Simulation summary

crystal; symmetry; theory; remark; ω_max(Γ) [cm-1]
rhombohedral ScKTe2; R-3m, No. 166; WC; without LO-TO splitting; 243